Relaxed structures from a DFT study of these cases:
- (cyclopentadienyl)tris(dimethylamido)hafnium adsorbed on a full inhibitor layer of octylphosphonic acid (bound by OctPO3H2 + OH* → PC8H18O3* + H2O; 4.1 per nm²) on amorphous SiO2 with 4.1 OH per nm²
- the reaction [C8H17O3P]H* + HfCp(NMe2)3 → [C8H17O3P]Hf(C5H5)(NMe2)2* + HNMe2 (HfCp(NMe2)3 = (cyclopentadienyl)tris(dimethylamido)hafnium) at a full inhibitor layer of octylphosphonic acid (bound by OctPO3H2 + OH* → PC8H18O3* + H2O; 4.1 per nm²) on amorphous SiO2 with 4.1 OH per nm²
- (cyclopentadienyl)tris(dimethylamido)hafnium adsorbed on a full inhibitor layer of octylphosphonic acid (bound by OctPO3H2 + OH* → PC8H18O3* + H2O; 4.1 per nm²), less one molecule per cell, on amorphous SiO2 with 4.1 OH per nm²
- the reaction [C8H17O3P]H* + HfCp(NMe2)3 → [C8H17O3P]Hf(C5H5)(NMe2)2* + HNMe2 (HfCp(NMe2)3 = (cyclopentadienyl)tris(dimethylamido)hafnium) at a full inhibitor layer of octylphosphonic acid (bound by OctPO3H2 + OH* → PC8H18O3* + H2O; 4.1 per nm²), less one molecule per cell, on amorphous SiO2 with 4.1 OH per nm²
- the reaction O-H* + HfCp(NMe2)3 → O-Hf(C5H5)(NMe2)2* + HNMe2 (HfCp(NMe2)3 = (cyclopentadienyl)tris(dimethylamido)hafnium) at a full inhibitor layer of octylphosphonic acid (bound by OctPO3H2 + OH* → PC8H18O3* + H2O; 4.1 per nm²), less one molecule per cell, on amorphous SiO2 with 4.1 OH per nm²

They can include metastable forms and reference structures, such as a clean host or a free molecule. Learned potentials proposed many of the starting structures, and made any amorphous part.

A slab (C40H97O70P5Si29), relaxed in r2SCAN+rVV10 with the first 34 atoms held:
241
Lattice="12.0481 0 0 -0.1842 12.0409 0 0 0 35" pbc="T T F"
H 6.495 8.504 6
H 1.397 2.37 6.221
H 5.891 4.253 6.189
H 11.44 11.547 6.236
O 0.269 11.591 6.618
O 0.771 2.226 6.933
O 8.161 3.645 7.092
H 10.633 4.226 7.212
Si 6.606 3.958 7.436
Si 6.571 8.685 7.449
Si 0.771 0.764 7.654
O 7.192 10.182 7.743
H 2.94 4.14 7.884
Si 9.444 3.98 8.027
O 5.941 2.668 8.147
O 7.549 7.546 8.092
O 5.076 8.57 8.086
O 2.237 0.405 8.21
O 6.488 5.182 8.481
O 9.145 0.083 8.704
O 11.695 0.874 8.784
O 9.067 5.368 8.81
O 3.884 10.753 8.875
O 9.703 2.679 8.951
Si 7.654 6.183 8.968
Si 7.948 10.878 9.001
Si 3.326 0.06 9.346
Si 10.2 1.178 9.301
Si 4.285 9.267 9.312
O 8.806 9.659 9.647
O 2.968 8.441 9.835
O 6.863 11.426 10.101
O 5.329 9.28 10.562
O 2.308 11.819 10.685
Si 2.999 4.289 9.325
O 2.962 5.882 9.474
O 4.472 1.168 9.665
Si 5.362 2.526 9.683
O 4.376 3.759 9.979
O 1.791 3.546 10.111
O 7.342 6.431 10.545
Si 2.831 7.024 10.577
O 10.281 1.079 10.909
O 6.477 2.647 10.889
Si 9.219 9.465 11.198
O 1.376 6.84 11.273
O 10.726 9.969 11.388
O 11.699 3.247 11.485
Si 1.267 3.302 11.627
O 4.129 7.019 11.565
O 9.001 7.971 11.742
Si 7.108 11.45 11.702
O 8.993 3.165 11.772
Si 10.415 2.367 11.899
Si 4.946 8.396 11.906
Si 7.656 7.086 11.992
Si 2.006 0.306 12.126
Si 7.563 2.453 12.091
O 8.253 10.402 12.081
O 7.811 0.857 12.154
O 1.952 1.935 12.211
O 0.318 11.833 12.278
O 6.393 8.007 12.504
O 1.631 4.592 12.557
Si 1.095 6.12 12.706
Si 11.436 10.602 12.688
O 5.854 11.069 12.66
O 3.895 9.21 12.842
O 7.923 6.075 13.21
O 11.605 6.147 13.252
O 0.238 9.358 13.27
O 2.716 11.606 13.267
O 10.696 1.882 13.403
O 7.25 2.81 13.673
O 1.856 7.145 13.728
O 10.356 11.257 13.704
Si 3.286 10.239 13.937
Si 1.068 8.452 14.32
Si 5.889 11.148 14.289
Si 10.384 0.672 14.423
O 4.103 4.671 14.398
O 6.254 0.64 14.646
H 3.196 4.411 14.688
Si 7.909 6.366 14.844
Si 11.071 6.559 14.75
O 9.543 6.956 14.811
O 7.112 10.189 14.813
O 8.847 0.929 14.899
Si 7.434 1.707 14.87
O 6.189 5.92 14.88
O 2.201 9.466 14.876
O 4.513 10.62 14.914
H 9.871 9.409 15.148
H 3.837 7.466 15.305
O -0.045 7.805 15.314
O 1.566 4.157 15.443
P 4.92 5.38 15.537
O 7.439 7.843 15.618
O 11.398 0.631 15.667
O 11.336 5.305 15.771
O 8.3 5.146 15.915
H 9.279 10.892 15.871
P 7.702 9.311 15.96
C 9.396 9.82 16.037
H 11.614 1.479 16.102
C 3.921 6.747 16.122
H 2.917 6.338 16.278
O 7.166 2.228 16.409
P 0.435 4.387 16.363
O 5.187 4.423 16.685
O 11.685 3.091 16.753
H 4.813 2.848 16.995
H 11.274 9.975 16.95
H 10.734 3.326 17.116
H 5.375 7.947 17.13
O 4.842 1.887 17.275
H 2.949 8.935 17.31
O 6.963 9.61 17.275
C 10.277 9.661 17.273
O 6.266 11.974 17.346
P 8.571 4.907 17.438
C 4.469 7.4 17.385
H 6.685 10.609 17.392
P 6.315 1.408 17.493
H 6.364 4.668 17.52
O 9.424 3.699 17.638
H 10.233 6.567 17.603
H 10.372 8.619 17.574
H 1.113 6.211 17.742
H 3.007 4.625 17.812
C 0.924 5.145 17.914
O 7.178 4.857 18.131
H 4.77 6.625 18.095
H 8.665 7.187 18.138
C 3.485 8.354 18.067
H 9.561 11.518 18.08
C 9.346 6.332 18.195
H 0.508 11.359 18.194
H 4.655 10.115 18.446
H 2.015 3.373 18.507
C 2.166 4.458 18.488
C 9.848 10.527 18.452
H 0.076 5.073 18.602
H 2.729 7.766 18.601
H 8.93 1.722 18.708
H 11.832 0.613 18.949
H 8.953 10.103 18.919
C 4.18 9.321 19.031
H 2.887 0.457 19.088
C 6.825 1.929 19.117
C 0.021 11.657 19.13
H 6.705 3.011 19.178
H 5.97 8.154 19.289
H 11.418 7.388 19.372
C 8.239 1.518 19.528
H 4.649 4.963 19.492
C 10.953 10.683 19.493
C 9.765 6.057 19.646
H 8.27 0.441 19.724
H 10.273 5.088 19.693
H 11.403 9.706 19.693
H 3.428 9.817 19.656
H 6.075 1.483 19.781
H 1.942 1.68 19.914
C 2.542 4.951 19.881
H 2.446 6.044 19.923
C 5.239 8.674 19.917
C 2.368 0.677 20.029
H 6.319 10.516 20.146
H 10.778 2.308 20.231
H 4.079 3.48 20.224
C 10.695 7.15 20.164
C 1.054 11.723 20.247
C 3.968 4.571 20.257
H 8.878 5.966 20.282
H 10.124 8.069 20.333
H 1.479 10.721 20.396
H 10.51 11.004 20.443
H 8.546 3.366 20.57
H 1.837 4.557 20.624
H 4.786 7.903 20.554
H 7.86 8.623 20.676
C 8.699 2.295 20.756
H 1.108 7.996 20.832
C 5.997 9.676 20.778
H 4.146 1.412 21.063
C 10.16 2.054 21.102
H 6.429 5.525 21.08
C 3.356 0.668 21.188
H 0.543 11.971 21.188
H 10.324 0.986 21.29
H -0.083 5.812 21.258
H 3.649 11.73 21.283
C 11.483 6.785 21.415
C 7.219 9.063 21.451
H 5.334 10.104 21.54
H 8.066 2.04 21.616
C 4.396 5.101 21.618
H 8.345 10.904 21.641
H 4.115 6.158 21.697
C 0.509 7.821 21.737
H 0.678 2.681 21.81
H 6.199 3.927 21.761
C 5.892 4.975 21.866
H 0.035 8.78 21.971
H 2.849 0.88 22.133
H 10.526 3.927 22.096
H 6.903 8.23 22.089
H 3.165 8.448 22.111
C 10.637 2.856 22.306
H 10.81 6.657 22.272
C 8.019 10.069 22.268
H 3.843 4.586 22.413
H 1.829 6.397 22.637
C 0.031 2.558 22.69
H 8.327 6.1 22.688
H 8.911 9.617 22.709
C 1.447 7.4 22.862
H 1.604 10.257 22.864
H 0.118 1.503 22.979
C 2.629 8.346 23.063
H 7.415 10.483 23.079
H 9.987 2.648 23.165
C 6.319 5.493 23.233
H 8.22 4.453 23.3
H 2.649 3.058 23.424
C 7.829 5.465 23.426
H 5.948 6.517 23.359
H 0.543 4.481 23.496
C 2.24 9.728 23.575
H 3.123 10.347 23.744
C 0.552 3.435 23.821
H 0.884 7.31 23.8
H 3.338 7.887 23.762
H 5.832 4.898 24.013
C 1.954 3.042 24.267
H 8.121 5.815 24.418
H 1.697 9.653 24.52
H 1.963 2.029 24.676
H 11.911 3.375 24.671
H 2.342 3.716 25.033

A slab (C51H120HfN3O70P5Si29), relaxed in r2SCAN+rVV10 with the first 34 atoms held:
279
Lattice="12.0481 0 0 -0.1842 12.0409 0 0 0 37.5" pbc="T T F"
H 6.495 8.504 6
H 1.397 2.37 6.221
H 5.891 4.253 6.189
H 11.44 11.547 6.236
O 0.269 11.591 6.618
O 0.771 2.226 6.933
O 8.161 3.645 7.092
H 10.633 4.226 7.212
Si 6.606 3.958 7.436
Si 6.571 8.685 7.449
Si 0.771 0.764 7.654
O 7.192 10.182 7.743
H 2.94 4.14 7.884
Si 9.444 3.98 8.027
O 5.941 2.668 8.148
O 7.549 7.546 8.092
O 5.076 8.57 8.086
O 2.237 0.405 8.21
O 6.488 5.182 8.481
O 9.145 0.083 8.704
O 11.695 0.874 8.784
O 9.067 5.368 8.81
O 3.884 10.753 8.875
O 9.703 2.679 8.951
Si 7.654 6.183 8.968
Si 7.948 10.878 9.001
Si 3.326 0.06 9.347
Si 10.2 1.178 9.301
Si 4.285 9.267 9.312
O 8.806 9.659 9.647
O 2.968 8.441 9.835
O 6.863 11.426 10.101
O 5.329 9.28 10.562
O 2.308 11.819 10.685
Si 2.995 4.29 9.325
O 3.003 5.89 9.433
O 4.475 1.166 9.665
Si 5.363 2.526 9.678
O 4.364 3.748 9.986
O 1.777 3.606 10.149
Si 2.813 7.011 10.544
O 7.349 6.418 10.551
O 6.505 2.677 10.845
O 10.269 1.045 10.914
O 1.358 6.776 11.213
Si 9.199 9.498 11.22
O 11.702 3.153 11.527
O 10.668 10.058 11.511
O 4.115 6.993 11.558
Si 1.256 3.288 11.655
O 8.991 7.992 11.729
Si 7.094 11.481 11.689
O 9.036 3.139 11.797
Si 4.944 8.392 11.881
Si 10.422 2.279 11.976
Si 7.673 7.079 11.999
Si 1.989 0.295 12.127
O 7.787 0.884 12.148
Si 7.574 2.485 12.062
O 8.204 10.41 12.097
O 1.987 1.928 12.199
O 0.295 11.861 12.351
O 6.365 7.965 12.49
O 1.538 4.577 12.623
O 5.791 11.117 12.577
Si 1.02 6.118 12.668
O 3.858 9.186 12.773
Si 11.384 10.661 12.831
H 4.367 5.828 12.926
O 7.933 6.106 13.242
O 11.522 6.224 13.17
O 0.219 9.395 13.322
O 2.706 11.582 13.264
O 10.689 1.809 13.489
O 7.203 2.9 13.608
O 4.368 5.11 13.589
O 1.813 7.146 13.653
Si 3.288 10.2 13.894
O 10.41 11.281 13.972
Si 5.849 11.269 14.193
Si 1.053 8.434 14.314
O 6.084 0.782 14.498
Si 10.318 0.733 14.677
Si 10.978 6.623 14.673
O 9.492 7.167 14.72
H 2.785 1.846 14.803
Si 7.322 1.782 14.797
O 2.24 9.402 14.841
O 7.192 10.505 14.751
O 4.562 10.558 14.819
O 8.704 0.976 14.866
Si 7.9 6.549 14.884
P 4.893 5.415 15.037
O 6.383 5.76 14.999
H 1.116 2.418 15.057
H 4.204 7.676 15.145
O 7.197 8.062 15.229
O -0.049 7.758 15.301
C 2.013 2.042 15.552
O 11.074 5.281 15.594
H 1.019 0.306 15.685
H 2.967 6.54 15.721
C 4.029 6.792 15.765
H 3.59 0.081 15.912
O 4.707 4.18 15.859
H 9.708 9.129 15.905
P 7.4 9.437 15.861
O 11.085 0.872 16.048
H -0.067 10.597 16.139
H 2.364 2.821 16.221
N 1.65 0.817 16.292
O 6.989 2.331 16.307
H 4.573 2.831 16.368
O 8.319 5.94 16.421
O 1.37 4.939 16.538
C 8.997 9.6 16.583
H 2.254 10.939 16.554
C 2.591 11.964 16.607
H 9.263 10.656 16.651
O 4.619 1.928 16.834
P -0.069 4.858 16.822
H 5.96 4.397 16.868
O 6.307 9.621 16.93
O 11.422 3.386 17.088
H 3.841 9.119 17.065
C 0.074 10.15 17.127
H 6.127 10.617 17.134
O 6.252 0.036 17.191
C 4.436 7.064 17.216
H 11.396 9.336 17.213
H 1.057 9.65 17.156
P 6.036 1.505 17.297
H 10.425 3.463 17.298
H 5.516 7.226 17.286
H 9.389 0.175 17.423
H 3.165 0.089 17.605
H 8.669 1.748 17.676
O 8.987 3.922 17.737
O 6.495 4.64 17.672
P 8.004 5.037 17.659
H 4.207 6.18 17.818
H 2.63 8.068 17.772
C 3.704 8.286 17.759
H 10.622 6.475 17.917
Hf 0.008 1.156 18.032
H 8.243 8.115 17.955
C 8.964 8.931 17.972
C 9.09 0.883 18.186
H 9.935 8.464 18.157
N -0.085 11.112 18.183
H 3.146 1.925 18.262
C 11.434 5.825 18.252
H 0.705 7.515 18.324
H 1.595 3.998 18.623
H 8.308 0.412 18.785
C 2.308 1.944 18.931
H 10.987 5.104 18.941
C 0.472 6.646 18.944
H 7.732 10.442 18.882
N 10.218 1.262 19.012
C 6.179 2.044 19.004
H 1.396 6.065 19.01
H 5.54 2.922 19.11
C 1.476 3.058 19.135
H 7.307 6.838 19.057
H 5.19 9.061 19.115
C 8.644 9.887 19.114
H 7.198 2.35 19.235
C 7.996 5.998 19.18
C 4.146 8.725 19.151
H 9.445 10.628 19.183
H 8.99 6.402 19.376
H 11.361 9.541 19.441
H 3.555 9.606 19.437
C 0.001 10.397 19.431
H 4.736 0.535 19.582
H 1.01 9.975 19.606
C 1.863 0.9 19.771
H 2.109 11.954 19.846
H 6.397 0.079 19.879
C 5.7 0.921 19.931
C 0.497 2.705 20.077
H 9.364 2.856 20.123
H 4.736 6.867 20.095
C 9.709 1.817 20.245
H 6.493 4.836 20.2
H 3.014 7.186 20.152
C 3.997 7.666 20.238
C 0.064 7.112 20.34
H 11.184 7.691 20.278
H 11.79 11.022 20.283
H 11.75 3.34 20.43
H 8.12 4.218 20.398
C 7.532 5.139 20.36
C 0.743 1.372 20.482
H 7.479 8.715 20.501
C 8.467 9.19 20.458
H 8.843 1.236 20.6
H 9.193 8.374 20.559
H 0.824 7.814 20.705
H 10.44 1.81 21.049
H 11.073 5.377 21.11
H 0.17 0.816 21.207
C 5.55 1.38 21.375
H 4.879 2.248 21.413
H 0.759 5.354 21.379
C 11.93 6.012 21.374
H 8.007 11.009 21.536
C 4.141 8.251 21.636
C 7.65 5.846 21.702
H 7.023 6.747 21.709
H 5.123 8.735 21.733
C 8.64 10.12 21.652
H 9.674 10.488 21.659
H 6.522 1.718 21.752
H 8.682 6.192 21.848
H 3.401 9.053 21.764
H 3.812 12.037 21.861
H 5.425 11.416 22.165
C 4.981 0.272 22.256
H 3.002 6.724 22.63
H 6.233 4.571 22.699
H 4.732 6.453 22.659
H 7.897 4.046 22.848
C 11.707 6.572 22.773
C 3.967 7.232 22.754
H 10.866 7.28 22.756
C 7.255 4.938 22.856
H 8.7 8.401 22.949
C 8.328 9.433 22.978
H 0.54 7.158 23.06
H 7.239 9.349 23.098
H 10.524 4.949 23.519
C 4.851 0.644 23.731
H 4.33 1.606 23.82
H 0.198 4.756 23.79
C 11.432 5.492 23.811
H 6.843 1.45 23.997
C 4.042 7.867 24.135
H 10.019 10.081 24.125
C 7.35 5.612 24.217
H 6.72 6.509 24.222
C 8.926 10.124 24.196
H 8.664 11.188 24.186
H 4.031 11.946 24.232
H 5.004 8.366 24.284
H 3.261 8.623 24.257
H 8.378 5.962 24.376
H 6.505 11.782 24.363
C 6.184 0.71 24.468
H 3.923 7.131 24.932
H 7.528 3.748 25.248
H 5.901 4.396 25.238
C 11.271 6.024 25.233
H 10.498 6.801 25.241
H 0.875 7.448 25.266
C 6.956 4.676 25.353
H 8.686 8.417 25.51
C 8.467 9.488 25.501
H 7.387 9.6 25.632
H 1.301 5.83 25.818
C 0.511 6.584 25.826
C 6.044 1.04 25.949
H 10.9 5.219 25.876
H 5.567 2.02 26.056
H 8.071 1.758 26.251
H 5.364 0.318 26.414
H 6.426 7.259 26.4
H 8.956 9.934 26.37
H 7.851 0.049 26.617
C 7.378 1.032 26.683
C 7.182 5.246 26.75
H 8.231 5.552 26.843
H 0.364 6.904 26.859
H 5.223 6.131 27.019
C 6.274 6.423 27.084
H 7.029 4.451 27.487
H 7.259 1.275 27.74
H 6.455 6.79 28.096

A slab (C49H113HfN2O70P5Si29), relaxed in r2SCAN+rVV10 with the first 34 atoms held:
269
Lattice="12.0481 0 0 -0.1842 12.0409 0 0 0 37.5" pbc="T T F"
H 6.495 8.504 6
H 1.397 2.37 6.221
H 5.891 4.253 6.189
H 11.44 11.547 6.236
O 0.269 11.591 6.618
O 0.771 2.226 6.933
O 8.161 3.645 7.092
H 10.633 4.226 7.212
Si 6.606 3.958 7.436
Si 6.571 8.685 7.449
Si 0.771 0.764 7.654
O 7.192 10.182 7.743
H 2.94 4.14 7.884
Si 9.444 3.98 8.027
O 5.941 2.668 8.148
O 7.549 7.546 8.092
O 5.076 8.57 8.086
O 2.237 0.405 8.21
O 6.488 5.182 8.481
O 9.145 0.083 8.704
O 11.695 0.874 8.784
O 9.067 5.368 8.81
O 3.884 10.753 8.875
O 9.703 2.679 8.951
Si 7.654 6.183 8.968
Si 7.948 10.878 9.001
Si 3.326 0.06 9.347
Si 10.2 1.178 9.301
Si 4.285 9.267 9.312
O 8.806 9.659 9.647
O 2.968 8.441 9.835
O 6.863 11.426 10.101
O 5.329 9.28 10.562
O 2.308 11.819 10.685
Si 2.998 4.294 9.332
O 2.976 5.89 9.481
O 4.474 1.17 9.668
Si 5.366 2.529 9.681
O 4.375 3.758 9.983
O 1.793 3.582 10.151
O 7.348 6.411 10.553
Si 2.809 7.026 10.585
O 10.282 1.043 10.907
O 6.511 2.681 10.853
Si 9.201 9.484 11.211
O 1.37 6.815 11.294
O 10.699 9.995 11.442
O 11.716 3.177 11.526
O 4.108 7.016 11.599
Si 1.272 3.301 11.664
O 8.995 7.98 11.722
Si 7.102 11.488 11.69
O 9.061 3.147 11.773
Si 10.444 2.286 11.949
Si 4.954 8.403 11.901
Si 7.675 7.075 11.998
Si 1.986 0.308 12.118
O 7.822 0.89 12.131
Si 7.603 2.489 12.052
O 8.212 10.409 12.086
O 1.985 1.937 12.224
O 0.288 11.866 12.288
O 6.385 7.979 12.49
O 1.572 4.588 12.621
O 5.788 11.192 12.592
Si 1.061 6.126 12.749
Si 11.441 10.609 12.734
O 3.924 9.216 12.847
H 4.316 5.711 13.173
O 7.931 6.102 13.246
O 0.351 9.394 13.209
O 11.569 6.219 13.277
O 2.691 11.592 13.251
O 10.721 1.767 13.444
O 7.285 2.899 13.614
O 1.864 7.153 13.736
O 10.41 11.177 13.849
O 4.274 5.019 13.854
Si 3.303 10.25 13.925
Si 5.838 11.334 14.212
Si 1.105 8.481 14.31
Si 10.347 0.617 14.541
O 6.142 0.829 14.575
Si 10.975 6.739 14.724
O 9.48 7.261 14.681
O 7.153 10.484 14.703
O 8.762 0.891 14.806
Si 7.428 1.781 14.796
Si 7.911 6.573 14.873
O 2.255 9.464 14.889
O 4.521 10.712 14.875
O 6.367 5.812 15.014
P 4.923 5.37 15.247
H 4.167 7.609 15.331
O -0.062 7.914 15.283
O 7.21 8.071 15.279
H 2.061 2.604 15.513
H 2.094 11.966 15.605
O 11.003 5.528 15.81
O 11.157 0.667 15.898
O 1.359 4.735 15.857
H 9.752 9.366 15.908
P 7.4 9.47 15.851
H 2.991 6.466 15.997
C 4.049 6.743 15.992
O 4.879 4.146 16.114
O 7.251 2.345 16.329
O 8.386 5.888 16.342
H -0.14 10.36 16.349
C 2.353 0.594 16.445
C 2.215 1.998 16.391
P 0.061 4.68 16.544
O 11.401 3.259 16.613
C 8.982 9.745 16.579
H 4.779 2.599 16.658
H 9.126 10.825 16.682
O 6.309 9.659 16.923
H 10.441 3.419 16.962
O 4.975 1.729 17.099
H 6.069 4.409 17.065
H 3.965 9.142 17.242
H 6.288 10.66 17.191
O 6.829 0.018 17.278
P 6.468 1.459 17.401
C 4.54 7.082 17.404
H 5.624 7.241 17.397
H 1.183 9.817 17.4
C 0.113 10.093 17.377
Hf 0.233 1.067 17.548
O 9.15 3.849 17.606
P 8.213 5.008 17.611
H 0.831 7.171 17.621
H 11.611 9.178 17.624
C 2.302 2.485 17.716
C 2.556 0.217 17.791
O 6.703 4.675 17.811
H 2.273 3.526 17.999
C 3.86 8.329 17.964
H 8.19 8.296 17.99
C 8.976 9.053 17.957
H 4.362 6.22 18.056
H 2.787 8.144 18.059
H 9.914 8.509 18.086
C 0.049 5.258 18.24
H 2.517 11.252 18.152
N 11.842 11.177 18.274
H 9.826 1.132 18.523
H 11.05 5.449 18.489
H 1.969 6.168 18.494
C 0.921 6.484 18.469
C 2.51 1.382 18.578
H 0.354 4.417 18.865
H 7.881 10.621 18.947
H 9.404 6.557 19.022
C 6.771 1.986 19.077
C 8.475 5.99 19.097
C 8.789 10.032 19.109
H 9.625 10.736 19.079
H 7.842 2.087 19.243
H 6.324 2.97 19.21
H 7.656 6.711 19.172
H 5.456 9.1 19.192
N 11.648 1.859 19.323
C 4.413 8.785 19.314
C 10.243 1.536 19.459
H 11.608 7.66 19.638
H 3.861 9.679 19.633
C 0.106 10.809 19.632
H 5.091 0.803 19.749
H 2.611 1.414 19.652
H 9.66 2.432 19.698
C 0.565 7.23 19.747
H 1.17 10.527 19.759
H 6.639 0.006 19.945
H 1.239 8.086 19.862
C 6.135 0.973 20.037
H 11.568 9.937 19.96
H 10.06 0.78 20.24
H 5.012 6.908 20.21
H 9.352 4.416 20.273
H 7.601 4.456 20.34
C 8.493 5.091 20.335
H -0.099 11.635 20.315
H 1.111 2.83 20.404
C 4.335 7.744 20.428
C 0.094 2.457 20.532
H 3.326 7.316 20.465
H 9.496 8.562 20.514
C 8.725 9.342 20.465
H 7.766 8.818 20.571
H 11.514 3.306 20.849
H 11.857 5.624 20.973
C 0.595 6.388 21.014
H 1.545 5.841 21.081
H 0.099 1.745 21.376
C 6.184 1.444 21.485
H 5.742 2.446 21.558
C 8.549 5.866 21.643
C 8.931 10.282 21.647
H 9.946 10.693 21.592
H 8.252 11.141 21.57
H 9.457 6.481 21.672
H 7.706 6.566 21.696
H 7.23 1.547 21.798
C 4.679 8.327 21.792
H 5.689 8.759 21.76
H 4.42 0.359 22.016
H 4.003 9.166 22.006
H 11.548 7.85 22.151
C 0.405 7.236 22.265
H 1.239 7.943 22.342
C 5.432 0.498 22.416
H 5.719 11.547 22.39
H 5.273 6.48 22.722
H 7.636 4.299 22.801
H 9.389 4.271 22.818
C 8.523 4.946 22.856
C 4.6 7.32 22.932
H 3.588 6.898 22.968
H 9.176 8.59 22.961
C 8.734 9.595 22.994
H 7.662 9.44 23.17
H 11.519 5.689 23.414
C 0.287 6.411 23.54
H 1.2 5.816 23.676
C 5.339 0.98 23.861
H 4.936 2.001 23.877
H 7.406 1.575 24.115
H 10.432 10.358 24.06
H 9.03 11.404 24.128
C 8.516 5.694 24.181
H 7.63 6.338 24.221
H 9.383 6.365 24.227
C 9.341 10.354 24.168
C 4.949 7.936 24.28
H 5.973 8.321 24.28
H 4.615 0.36 24.4
H 1.431 8.869 24.395
H 4.283 8.771 24.511
C 6.661 0.946 24.618
H 11.192 7.865 24.632
H 6.872 11.963 24.59
C 0.035 7.247 24.792
H 4.87 7.211 25.093
C 1.208 8.14 25.176
H 7.667 4.099 25.344
H 9.419 4.1 25.288
H 2.11 7.546 25.34
C 8.546 4.756 25.381
C 8.955 9.752 25.513
H 11.846 6.581 25.628
H 9.218 8.692 25.558
H 7.876 9.825 25.678
C 6.531 1.394 26.068
H 6.149 2.421 26.095
H 1.002 8.695 26.093
H 7.247 7.126 26.327
H 9.454 10.255 26.343
H 8.615 1.922 26.355
H 5.774 0.778 26.567
C 8.593 5.462 26.733
C 7.846 1.31 26.832
H 9.485 6.098 26.774
H 8.213 0.282 26.859
H 6.45 5.692 26.972
C 7.356 6.301 27.032
H 8.717 4.71 27.52
H 7.737 1.654 27.862
H 7.402 6.731 28.034
